{"compound": "Ga₃In₃N₈Sc₂", "space_group": "P3m1", "system": "Cd substitutional on Ga (site 1 of 3), 1 out of 12", "method": "GGA-PBEsol", "computed widest gap near the Fermi level [eV]": 0.517, "computed gap between filled and empty levels [eV]": 0.000}
{"compound": "ScHf4N4", "space_group": "I4/m", "method": "PET-OMat-S (machine-learned potential)", "volume [Å³/atom]": 13.0}
{"compound": "HfLaO₆Sb", "space_group": "P312", "method": "GGA-PBEsol", "lowest optical phonon at the zone centre (negative if imaginary) [cm⁻¹]": 95.85, "mean electronic relative permittivity": 4.131, "long-wavelength refractive index (mean over directions)": 2.033, "birefringence (extraordinary less ordinary index)": -0.136}
{"compound": "Sc5GeS5", "space_group": "C2/m", "system": "Cl substituting for S (site 2 of 3), 1 in 20", "method": "DFT-LDA", "density of states within about 0.4 eV of the Fermi level [states/eV per atom]": 0.257}
{"compound": "HfInPd", "space_group": "P31m", "system": "Pb substitutional on In, 1 out of 9", "method": "PET-MAD-S 1.6 (machine-learned potential)", "substitution energy [eV]": 0.73}
{"compound": "Mo₃S₅Se₃V", "space_group": "Pm", "method": "TM", "density of states within about 0.4 eV of the Fermi level [states/eV per atom]": 0.339}
{"compound": "Ti2NbCo2Al3", "space_group": "Pmm2", "system": "neutral Nb-on-Al antisite (next to 4 Al, 2 Nb and 6 Ti), 32-atom cell", "method": "GGA-PBEsol", "density of states within about 0.4 eV of the Fermi level [states/eV per atom]": 0.935, "spin polarisation near the Fermi level [%]": 3.64, "net spin moment of the cell [μB]": 3, "largest spin moment on one atom [μB]": 0.436}
{"compound": "Y5Rh2Pd", "space_group": "Fmmm", "method": "r²SCAN", "lattice constant a [Å]": 10.57, "lattice constant b [Å]": 10.57, "lattice constant c [Å]": 13.80}
{"compound": "CaIr₃Ti₂", "space_group": "P4/mmm", "system": "neutral missing Ca atom, simulation box of 54 atoms", "method": "r²SCAN", "mean outward shift of the defect site's first shell of neighbours [Å]": -0.056, "largest shift of a host atom [Å]": 0.255}
{"compound": "(100)-oriented InPu₂Rh₂ surface", "space_group": "P4/mbm", "system": "3.7 Å thick layer", "method": "MACE-MPA-0 (machine-learned potential)", "surface energy [J/m2]": 1.18}
{"compound": "Fe5Pt3PdNi", "space_group": "P4mm", "system": "(110) surface, 3.8 Å film", "method": "HSE", "remark": "doubtful", "density of states within about 0.2 eV of the Fermi level [states/eV per atom]": 0.328}
{"compound": "SSb₂SeTe", "system": "neutral Se on the S site (site 2 of 2) in a sheet, simulation box of 20 atoms", "method": "DFT-LDA", "ionization energy [eV]": 5.27}
{"compound": "Ta7Se12", "space_group": "C2/m", "system": "Br substituting for Se (site 2 of 4), 1 in 24", "method": "HSE06+D3(BJ)", "substitution energy [eV]": 0.74}
{"compound": "In₂S₅Zn₂", "space_group": "R3m", "system": "Ag substitutional on Zn (site 1 of 2), 1 out of 8", "method": "rVV10", "remark": "doubtful: the moment doesn't fit the electron count, so bands are partly filled on this k-mesh", "net spin moment of the cell [μB]": 0.553, "largest spin moment on one atom [μB]": 0.108}
{"compound": "SSb₄Te₅", "space_group": "Cm", "system": "isolated sheet, 1-layer slab", "method": "GGA-PBEsol", "remark": "doubtful", "electron affinity [eV]": 4.29}
{"compound": "modified-fluorite O₂Ru", "system": "As substitutional on O, 1 out of 16", "method": "HSE03", "density of states within about 0.4 eV of the Fermi level [states/eV per atom]": 0.342}
{"compound": "(001)-oriented Al₂AuCu₃ surface", "space_group": "I4₁/amd", "system": "17.2 Å thick layer", "method": "HSE12s", "computed band gap [eV]": 0.00}
{"compound": "HfFeGa5", "space_group": "P4/mmm", "method": "r²SCAN", "volume [Å³/atom]": 15.7}
{"compound": "perovskite IrO₃Sr", "method": "MS1", "density of states within about 0.4 eV of the Fermi level [states/eV per atom]": 0.608}
{"compound": "C₅Ta₃Zr₂", "space_group": "R3̄m", "method": "r²SCAN+SOC", "remark": "doubtful: it includes the strain energy of another functional's geometry", "energy of formation [eV/atom]": -0.91}
{"compound": "CuMoPt₂", "space_group": "Cmmm", "method": "HSE", "density of states within about 0.4 eV of the Fermi level [states/eV per atom]": 0.438}
{"compound": "As₅B₆Sb", "space_group": "Pm", "system": "neutral missing As atom (site 1 of 5), 48-atom supercell, referenced to the pure elements", "method": "PET-OMat-S (machine-learned potential)", "defect formation energy [eV]": 5.63}
{"compound": "(001)-oriented Ag₂O₃Te surface", "space_group": "P2₁/c", "system": "10.8 Å thick layer", "method": "HSE", "electron affinity [eV]": 2.83}
{"compound": "(101)-oriented NiTi₄Zn surface", "space_group": "P4/mmm", "system": "11.4 Å thick layer", "method": "GGA-PBEsol", "density of states within about 0.2 eV of the Fermi level [states/eV per atom]": 0.977}
{"compound": "CdTe", "space_group": "Pnma", "method": "HSE", "lattice constant a [Å]": 7.521, "lattice constant b [Å]": 4.814, "lattice constant c [Å]": 8.045, "density [g/cm³]": 5.474, "mean distance to the nearest neighbour [Å]": 2.814, "shortest distance between two atoms [Å]": 2.814, "observed": "CdTe (F-43m): density = 5.86 g/cm³ (300 K)"}
{"compound": "(010)-oriented MoNiRu surface", "space_group": "P2₁/m", "system": "6.3 Å thick layer", "method": "r²SCAN+rVV10", "remark": "doubtful: it includes the strain energy of another functional's geometry", "surface energy [J/m2]": 3.03}
{"compound": "PtS₆SnZr", "space_group": "Cm", "method": "r²SCAN0", "computed widest gap near the Fermi level [eV]": 2.772, "computed gap between filled and empty levels [eV]": 2.772}
{"compound": "rock-salt AsIn", "space_group": "Fm3̄m", "system": "Si substitutional on As, 1 out of 16", "method": "r²SCAN", "lattice constant a [Å]": 5.682, "mean distance from the doped site to its 6 nearest neighbours [Å]": 2.849, "change in volume per atom [%]": -0.072}
{"compound": "(010)-oriented Si₃Sn surface", "space_group": "Imm2", "system": "19.8 Å thick hydrogen-passivated film", "method": "GGA-PBEsol", "electron affinity [eV]": 4.06}
{"compound": "Ga₄PdSr₂Zn₃", "space_group": "C222", "system": "In substitutional on Zn (5-fold site), 1 out of 9", "method": "r²SCAN", "substitution energy [eV]": -0.03}
{"compound": "Br₅ClRb₂Zr", "space_group": "I4mm", "system": "S substitutional on Cl, 1 out of 4", "method": "r²SCAN", "remark": "doubtful: the cell's symmetry or starting geometry may have kept it from a lower structure", "substitution energy [eV]": 3.11}
{"compound": "Cu₃SbSe₄", "space_group": "Pmn2₁", "system": "Te substitutional on Se (site 1 of 3), 1 out of 16", "method": "HSE", "density of states within about 0.4 eV of the Fermi level [states/eV per atom]": 0.111}